DFT results

a rutile TiO2/SiO2 (110) superlattice (2 and 1 cation planes in turn, stress-free, space group Cmcm, the ideal rutile cell's axes a ≤ b, single domain at 0 K and fixed strain) was studied in r2SCAN+rVV10 with PBEsol's Born charges and ε∞ (remark: this method missed its lab check; functionals give different space groups; one mode may be slightly unstable; undoped rutile TiO2 comes out much too soft), where its minimum principal static relative permittivity equals 34.0, its second-largest eigenvalue of the total (electronic + ionic) dielectric tensor equals 51.0 and its maximum principal static relative permittivity equals 150.
Within DFT (PBEsol), a SrTiO3–BaTiO3 perovskite superlattice with (001) orientation (1 and 1 cation planes in turn, stress-free, space group Cm, pseudocubic axes a ≤ b, single domain at 0 K and fixed strain) (remark: the same calculation in r2SCAN+rVV10 missed its lab check; functionals disagree over twofold along one direction; the cell is polar, so this may be a frozen ferroelectric's response; omits the quantum motion that keeps real SrTiO3 non-polar) is found to have a minimum principal static relative permittivity of 63.5, a second-largest eigenvalue of the total (electronic + ionic) dielectric tensor of 129 and a maximum principal static relative permittivity of 146.
rutile-phase TiO2 containing 2 Y in place of Ti and 1 vacant O site per 24 formula units (stress-free P1 phase, most stable arrangement tested, ideal rutile frame with a ≤ b, single-domain state at fixed strain and 0 K) was studied in DFT-LDA (remark: the same calculation in r2SCAN+rVV10 missed its lab check; the rutile cell can't hold a distortion that may lower it; a very soft mode makes the permittivity uncertain along one axis; the cell is polar, so this may be a frozen ferroelectric's response; undoped rutile TiO2 comes out much too soft), where its minimum principal static relative permittivity equals 74.6, its second-largest eigenvalue of the total (electronic + ionic) dielectric tensor equals 93.8 and its maximum principal static relative permittivity equals 315.
perovskite CaTiO3 with 1 Ga for Ti and 1 F for O in 8 formula units (lowest arrangement found, stress-free, space group P1, pseudocubic axes a ≤ b ≤ c, single domain at 0 K and fixed strain) was studied in r2SCAN+rVV10 with PBEsol's Born charges and ε∞ (remark: this method missed its lab check; functionals disagree on how polar it is; the cell is polar, so this may be a frozen ferroelectric's response; r2SCAN+rVV10 overestimates undoped CaTiO3's permittivity), where its minimum principal static relative permittivity equals 113, its second-largest eigenvalue of the total (electronic + ionic) dielectric tensor equals 179 and its maximum principal static relative permittivity equals 235.